Computed values

Within ωB97X-D3(BJ), a reaction intermediate of BCl3 + AlH(CH3)2 → BHCl2 + Al(CH3)2Cl (ligand exchange, gas phase) (singlet, with both the old and the new bonds) is found to have an entropy at 298 K and 1 bar relative to the separated reactants of -164.6 J/(mol K), a B-Al distance (additional bond between the two reactants) of 2.50 Å, a B-Al Mayer bond order (additional bond between the two reactants) of 0.14 and a total Hirshfeld charge on the first reactant's atoms of -0.17 e.

the initial complex of BCl3 with Al(C2H5)3 on the gas-phase ligand-exchange pathway to BCl2CH2CH3 + Al(C2H5)2Cl (singlet) was studied in ωB97X-D3(BJ), where its entropy at 298 K and 1 bar relative to the separated reactants equals -162.5 J/(mol K) and its total Hirshfeld charge on the first reactant's atoms equals 0.20 e.

the complex of MoF5 with SiH3F produced in the gas-phase abstraction reaction between MoF6 and SiH3 (doublet) was studied in ωB97X-D3(BJ), where its entropy at 298 K and 1 bar relative to the separated reactants equals -115.6 J/(mol K), its total Hirshfeld charge on the first reactant's atoms equals -0.28 e and its net spin population on the first reactant's atoms equals 1.00.

Within ωB97X-D3(BJ), the product complex of the gas-phase reaction MoOF4 + Si(OH)3(Si(OH)3) → MoO(Si(OH)3)F3 + SiF(OH)3 (singlet; second reactant: a molecular model of an oxygen vacancy, which is an Si-Si bond; surface modeled: silica) is found to have an entropy at 298 K and 1 bar relative to the separated reactants of -178.7 J/(mol K), a Mo-O distance (additional bond between the two reactants) of 2.43 Å, a Mo-O Mayer bond order (additional bond between the two reactants) of 0.24 and a total Hirshfeld charge on the first reactant's atoms of -0.28 e.

Within ωB97X-D3(BJ), the reactant complex of the gas-phase oxidative addition Rh(Me-amd)(CO) + NH3 → RhH(Me-amd)(NH2)(CO) (singlet; Me-amd: N,N'-dimethylacetamidinate) is found to have an entropy at 298 K and 1 bar relative to the separated reactants of -143.7 J/(mol K) and a total Hirshfeld charge on the first reactant's atoms of -0.23 e.

Within ωB97X-D3(BJ), the product complex of the gas-phase silylation Rh(CH2CHCHCH2)Cp + SiH4 → Rh(CH2CHCHCH2)(SiH3) + CpH (singlet) is found to have an entropy at 298 K and 1 bar relative to the separated reactants of -163.9 J/(mol K) and a total Hirshfeld charge on the first reactant's atoms of 0.15 e.

Within ωB97X-D3(BJ), the product complex for the gas-phase abstraction reaction TiCl4 + H → TiCl3 + HCl (doublet) is found to have an entropy at 298 K and 1 bar relative to the separated reactants of -63.7 J/(mol K), a total Hirshfeld charge on the first reactant's atoms of -0.16 e and a net spin population on the first reactant's atoms of 0.99.

Within ωB97X-D3(BJ), the reactant complex of the gas-phase ligand exchange Al(CH3CH(CH3)O)(CH3)2 + SiH3N(CH3)2 → Al(CH3CH(CH3)O)(N(CH3)2)(CH3) + SiH3CH3 (singlet) is found to have an entropy at 298 K and 1 bar relative to the separated reactants of -223.3 J/(mol K), a O-Si distance (additional bond between the two reactants) of 2.01 Å, a O-Si Mayer bond order (additional bond between the two reactants) of 0.46 and a total Hirshfeld charge on the first reactant's atoms of -0.06 e.

Within ωB97X-D3(BJ), the product complex (PC) for the ligand exchange NbF5(g) + SiH2Cl2(g) → NbClF4(g) + SiH2ClF(g) (singlet) is found to have an entropy at 298 K and 1 bar relative to the separated reactants of -150.2 J/(mol K) and a total Hirshfeld charge on the first reactant's atoms of -0.04 e.

Within ωB97X-D3(BJ), the reactant complex of the gas-phase oxidative addition Rh(EtCp) + SiH2Cl2 → Rh(SiH2Cl)(EtCp)Cl (triplet) is found to have an entropy at 298 K and 1 bar relative to the separated reactants of -178.6 J/(mol K), a Rh-H distance (additional bond between the two reactants) of 1.61 Å, a Rh-H Mayer bond order (additional bond between the two reactants) of 0.62, a total Hirshfeld charge on the first reactant's atoms of 0.23 e and a net spin population on the first reactant's atoms of 1.85.

Within ωB97X-D3(BJ), the reactant-side complex (gas-phase insertion, MoOCl4 + SiH2 → MoO(SiH2Cl)Cl3) (singlet) is found to have an entropy at 298 K and 1 bar relative to the separated reactants of -149.5 J/(mol K), a Mo-H distance (additional bond between the two reactants) of 2.07 Å, a Mo-H Mayer bond order (additional bond between the two reactants) of 0.30 and a total Hirshfeld charge on the first reactant's atoms of 0.13 e.

a reaction intermediate of Zn(C2H5)2 + Al(CH3)3 → Zn(C2H5)(CH3) + Al(C2H5)(CH3)2 (ligand exchange, gas phase) (singlet, with both the old and the new bonds, off the path) was studied in ωB97X-D3(BJ), where its entropy at 298 K and 1 bar relative to the separated reactants equals -188.3 J/(mol K) and its total Hirshfeld charge on the first reactant's atoms equals 0.14 e.